compound  space group  case  theory  result
YCuSTe  P2$_{1}$/c, #14  -  HISS+SOC  calculated minimum vertical band gap 1.297 eV; harmonic average of the effective mass of holes over crystal directions 0.411 mₑ
RaMg$_{2}$S$_{3}$  Immm, #71  (010) slab, t$_{film}$ = 13.0 Å  HISS  calculated minimum vertical band gap 3.467 eV